First-principles data

## CdBeTe₂ (Pna2₁)
r2SCAN results
computed band gap: 2.32 eV

## NiIn₄Nb₅O₂₀ (P2/c)
r2SCAN results
net moment: 0.00 μB/atom

## SiAsS (P-1)
G0W0 with spin-orbit coupling results
computed band gap: 2.38 eV

## Mg₆CoO₇ (R3̄)
HSE06 results
static permittivity: 10.4

## K₂NiC₂(101̄0) surface (P3̄m1)
the study of adsorption in HSE06 (starting from r2SCAN+rVV10's structures) results
adsorption energy of H by HSE06: -0.12 eV

## Ba₅SrMg₂Si₄O₁₆(010) surface (C2/m)
r2SCAN results
surface energy: 0.85 J/m2

## Ge3TeSe2 (P3m1), (11-20) surface
r2SCAN+D4 results
surface energy: 0.39 J/m2

## Lu₂Sn₂O₇ (Fd3̄m), F_O
the study of a defect in HSE06 (with r2SCAN's lattice and size correction) results
dopant donor level below the conduction-band bottom, by HSE06: 0.61 eV
defect's acceptor level by HSE06, above the valence-band top: 3.88 eV
defect's deepest level by HSE06, from the nearer band edge: 0.61 eV

## LaTiO2N (P212121)
HSE06+D3 results
net moment: 0.00 μB/atom

## Ag3PbZn2O6 (C2/m), neutral O vacancy, O-rich
r2SCAN results
defect formation energy: 1.19 eV

## Ba₁₂TiO₈(O₂)₆(001) surface (P4̄)
G0W0 from r2SCAN, with the vacuum from r2SCAN results
remark: from the mean of two faces 0.8 eV apart; the crystal distorts in a learned potential
electron affinity by G0W0: 0.16 eV
ionisation energy by G0W0 at the most stable face: 3.87 eV

## Mn₂Ge₃O₈ (P4₃32)
HSE06 results
net moment: 0.00 μB/atom

## β-BiAsO₄(114) surface
r2SCAN results
surface energy: 0.64 J/m2

## NaCu₃S₂ (R32), NSP calculation
r2SCAN+rVV10 results
energy of formation: -0.49 eV/atom

## Ba₂OsO₆ (C2/m)
r2SCAN results
net moment: 0.00 μB/atom

## Al2WO6 (P42/mnm)
r2SCAN results
hole self-trapping energy: 0.26 eV
depth of the self-trapped hole's level: 1.54 eV